Simulation summary

Calculations on a neutral Sn-on-Ti antisite in Heusler TiCo2Sn [Fm-3m] (32-atom cell) with DFT-PBEsol yield a mean outward shift of the defect site's first shell of neighbours of 0.022 Å and a largest shift of a host atom of 0.054 Å.